Computed values

gaseous Hf(NMe2)3(SH) | PBE0-D3(BJ) | dipole moment: 2.93 D | HOMO level: -6.24 eV | calculated E_gap (HOMO-LUMO): 5.85 eV | E_ZPE: 663.5 kJ/mol | standard molar entropy S°_m(298 K): 586 J/(mol K) | harmonic IR peak position of the most intense band: 2973 cm-1